Calculated properties

[PBEsol] Cu4AgAl [C2/m]: ΔHf = -0.07 eV/atom
[SevenNet-l3i5 (machine-learned potential)] TiIrO₄ [Pmmm, #47]: ΔHf = -1.86 eV/atom
[r²SCAN+rVV10] Sn3CdS4 [P-43m]: ΔHf = -0.26 eV/atom
[PBEsol] NaLi₃PtO₄ [P1, #1]: ΔHf = -1.29 eV/atom
[vdW-DF2] ordered Mg₀.₅Zn₀.₅Ti₂Ag [R-3m, #166]: ΔHf = 0.11 eV/atom
[PET-MAD-S 1.6 (machine-learned potential)] Cd₅HgS₃Te₃ [Cm, #8]: ΔHf = -0.59 eV/atom
[PBEsol] WMo₄Ge₃ [I4/mcm, #140]: ΔHf = -0.12 eV/atom
[r2SCAN] SrCaIn2Al2Te8 [P422]: ΔHf = -0.93 eV/atom
[LDA] ordered Mg₀.₂Cd₀.₈Se₀.₂Te₀.₈ [R3m, #160] (remark: doubtful: it includes the strain energy of another functional's geometry): ΔHf = -0.41 eV/atom
[LDA] ScPtCuTl [F-43m, #216]: ΔHf = -0.47 eV/atom
[PET-OMat-S (machine-learned potential)] Ir2Co8Ni [C2/m]: ΔHf = 0.03 eV/atom
[SevenNet-l3i5 (machine-learned potential)] C7H6N2S8 [C2] (remark: doubtful: it includes the strain energy of another functional's geometry): ΔHf = 0.14 eV/atom
[vdW-DF3-opt2] TiZnGa [P6₃/mmc, #194] (remark: doubtful: it includes the strain energy of another functional's geometry): ΔHf = -0.35 eV/atom
[r2SCAN] PbAgAsS₄ [I-4, #82]: ΔHf = -0.21 eV/atom
[MACE-MPA-0 (machine-learned potential)] Mn₄FeRu₃Ni₄Al₄ [P-43m, #215]: ΔHf = -0.36 eV/atom
[GAM] Ba2AlBi5 [I4mm] (remark: doubtful: it includes the strain energy of another functional's geometry): ΔHf = -0.13 eV/atom
[r²SCAN+rVV10] ordered AuAl₀.₂₅Ga₀.₇₅O₂ [P1, #1] (remark: doubtful: it includes the strain energy of another functional's geometry): ΔHf = -1.27 eV/atom
[optB86b-vdW] 211 MAX phase Zr₂AlC (remark: doubtful: it includes the strain energy of another functional's geometry): ΔHf = -0.73 eV/atom
[r2SCAN] KAu₂PSe₄ [I222, #23]: ΔHf = -0.43 eV/atom
[r²SCAN+D3(BJ)] C₁₆H₁₀ZnN₄S₄ [C2, #5] (remark: doubtful: it includes the strain energy of another functional's geometry): ΔHf = -0.03 eV/atom
[WC] LuCo₂As₂ [I4/mmm, #139]: ΔHf = -0.67 eV/atom
[LDA] Sc6N [P-31m] (remark: doubtful: it includes the strain energy of another functional's geometry): ΔHf = -0.63 eV/atom
[PBEsol] V₂Mn₃CoSi₂ [R3m, #160]: ΔHf = -0.61 eV/atom
[PBEsol] ReNiSn [P-42m, #111]: ΔHf = 0.47 eV/atom